Simulation summary

compound; space group; case; observed; functional; remark; result
MgPt5Sn; P4/mmm; neutral Pt-on-Mg antisite, 28-atom cell, from the pure elements; -; PET-OMAD-S (machine-learned potential); -; formation energy 2.45 eV
tetragonal BiOCl; -; neutral vacant O site, 24-atom cell, from the pure elements; -; rev-vdW-DF2; -; formation energy 4.07 eV
CsRbInBiI6; #216; -; -; PET-OMat-S (machine-learned potential); -; highest zone-centre vibration of the computed cell 111.5 cm⁻¹
La2Ir4InAs3; #115; substitutional Ge impurity at the As site (8-fold site), 1 in 12; -; HSE; -; substitution energy 0.12 eV
Hg5SeTe4; #82; (100) slab, 15.3 Å film; -; HSE; -; calculated band gap 1.30 eV
MgCdTe2; #160; (11-20) slab, 4.6 Å film; -; mBEEF; -; electron affinity 3.26 eV
La4RhIn; #15; (001) slab, 11.2 Å film; -; HSE; -; work function 2.70 eV
VO2(R); -; (110) slab, 12.8 Å film; VO2 (P21/c): work function = 4.81 eV; r²SCAN; -; work function 5.74 eV
Ti2Ru4Ni2Al3Si; #107; -; -; r²SCAN; -; formation energy -0.73 eV per atom
TiTaAlC; P-6m2; neutral Ne interstitial, 32-atom cell; -; r²SCAN; -; largest shift of a host atom 0.301 Å
Co2CuSn4; C2/m; -; -; vdW-DF2; -; density of states within about 0.4 eV of the Fermi level 0.613 states/eV per atom
Nb2C; #164; substitutional Ge impurity at the Nb site, 1 in 18; -; GGA-PBEsol; -; density of states within about 0.4 eV of the Fermi level 0.449 states/eV per atom
ZrMnPt2; #139; (100) slab, 6.0 Å film; -; r²SCAN; -; "mean distance to the nearest neighbour 2.765 Å; distance between the film's outermost nuclei 4.641 Å; shortest distance between two atoms 2.687 Å"
CaMg3Zn8; Cm; neutral Mg vacancy (next to 4 Mg and 12 Zn), 36-atom cell; -; r²SCAN; -; density of states within about 0.4 eV of the Fermi level 0.294 states/eV per atom
V5Ir; #65; (010) slab, 12.5 Å film; -; DFT-LDA; -; density of states within about 0.2 eV of the Fermi level 1.088 states/eV per atom
KLi2LuSb2; #12; -; -; r²SCAN; doubtful; electron effective mass 0.58 electron masses